First-principles data

[r2SCAN+D3(BJ)] Li2AuCd [Fm-3m], Hg_Au, Hg doping level: 25% (remark: doubtful): density of electronic states g(E) within roughly 0.4 eV on either side of the Fermi level = 0.317 states/eV per atom
[r2SCAN] TaVSn4S2Se10, two-dimensional structure: density of electronic states g(E) within roughly 0.4 eV on either side of the Fermi level = 0.261 states/eV per atom, mixing energy relative to isostructural VSn2SSe5 and TaSn2SSe5 sheets = -1.363 meV per atom
[SCAN] NbWC [P4/nmm], Zr_Nb, site fraction 1/8: density of electronic states g(E) within roughly 0.4 eV on either side of the Fermi level = 0.427 states/eV per atom
[PBEsol] Fe12Pt3Pd [I4/mmm], neutral Pt vacancy (site 2 of 2), 32-atom cell: density of electronic states g(E) within roughly 0.4 eV on either side of the Fermi level = 1.186 states/eV per atom, spin polarization P close to the Fermi level = -41.09 %, total spin magnetic moment of the cell = 65.64 μB, highest spin moment of any atom = 2.675 μB
[optB88-vdW] L21 NbRu2Al: density of electronic states g(E) within roughly 0.4 eV on either side of the Fermi level = 0.118 states/eV per atom
[PBEsol] TiGeSi [F222], Zn_Si, site fraction 1/12: density of electronic states g(E) within roughly 0.4 eV on either side of the Fermi level = 0.422 states/eV per atom
[PBE] TiTaAgAl3 [Amm2], V_Al⁰ (site 2 of 3), calculated in a cell of 36 atoms: density of electronic states g(E) within roughly 0.4 eV on either side of the Fermi level = 0.548 states/eV per atom
[PW91] Gd3InN [Pm-3m] (remark: doubtful): density of electronic states g(E) within roughly 0.4 eV on either side of the Fermi level = 0.381 states/eV per atom, spin polarization P close to the Fermi level = 18.66 %
[PBEsol] β-MnO2 [P42/mnm], neutral Mn vacancy, 24-atom cell: density of electronic states g(E) within roughly 0.4 eV on either side of the Fermi level = 0.480 states/eV per atom, spin polarization P close to the Fermi level = -15.09 %, total spin magnetic moment of the cell = 3.471 μB, highest spin moment of any atom = 2.249 μB
[PBEsol] L12-ordered CuPt3: density of electronic states g(E) within roughly 0.4 eV on either side of the Fermi level = 0.828 states/eV per atom, Voigt–Reuss–Hill shear modulus = 83.55 GPa, polycrystalline Young's modulus (Hill) = 226.5 GPa, mixing energy relative to Cu and Pt in the Fm-3m structure = -108.2 meV per atom, Voigt-Reuss-Hill Poisson ratio ν_VRH = 0.356, longitudinal wave velocity of the polycrystalline aggregate = 4.429 km/s
[PBE] CrB-type CaSi [Cmcm]: density of electronic states g(E) within roughly 0.4 eV on either side of the Fermi level = 0.415 states/eV per atom
[PBEsol] Mg3CoSi2O8 [Pmc2_1] (remark: doubtful): density of electronic states g(E) within roughly 0.4 eV on either side of the Fermi level = 0.259 states/eV per atom, spin polarization P close to the Fermi level = -99.96 %
[PBEsol] Zr4Al2CN [P-3m1]: density of electronic states g(E) within roughly 0.4 eV on either side of the Fermi level = 0.377 states/eV per atom
[revTPSS] MoW2N3 [R32], V_W⁰, calculated in a cell of 24 atoms: density of electronic states g(E) within roughly 0.4 eV on either side of the Fermi level = 0.439 states/eV per atom
[r2SCAN] HfZr3C3N [R3m]: density of electronic states g(E) within roughly 0.4 eV on either side of the Fermi level = 0.163 states/eV per atom
[PBE] Sr2RuNbO6 [I4/m], neutral Nb-on-Sr antisite, 30-atom cell: density of electronic states g(E) within roughly 0.4 eV on either side of the Fermi level = 0.224 states/eV per atom, total spin magnetic moment of the cell = 0.000 μB, highest spin moment of any atom = 0.000 μB